NiSiP₂ [P4̄m2, No. 115], C222 ordered phase | PBEsol | density of states within about 0.4 eV of the Fermi level 0.397 states/eV per atom | energy relative to the P-4m2 order -0.016 meV/atom